First-principles data

C<sub>i</sub>–N<sub>i</sub> in c-Si (charge 0, spin 1/2, about Cs symmetry, nucleus: Si with 4 Si at 2.32 to 2.36 Å, 3.36 Å from the atom with the most spin, mean of 2 alike) was studied in HSE06, where its spin density integrated over the atom's Voronoi cell equals 0.040 electrons, its net s-electron spin within the atom's projector augmented-wave sphere equals 0.006 electrons and its p-orbital spin population in the atom's PAW sphere equals 0.016 electrons.